{"formula": "a-In–Ga–Zn–O with cation ratio In:Ga:Zn = 2:1:3", "case": "In atom (neighbours O at 2.18, 2.22, 2.22, 2.25 and 2.44 Å; H at 1.79 Å; nearest metal Zn at 3.00 Å; 1.79 Å from the defect) at an O vacancy holding one H (charge -1; as H on metal; the missing O was bonded to 3 In; nearest metals In at 2.1 Å, In at 2.6 Å, In at 2.6 Å, Ga at 2.6 Å and Ga at 3.1 Å)", "xc": "LAK ΔSCF on r2SCAN geometries", "remark": "not checked against measurements; a learned potential made the glass; the structure isn't a minimum in HSE06; it may ionize in a larger cell; metals trap two of the electrons, and in HSE06 such forms are almost never as stable as charge +1; without the cell's charged background, about 0.2 eV higher per unit of positive charge", "core-level In 3d binding-energy shift (relative to its element's mean in the defect-free film) [eV]": 0.12}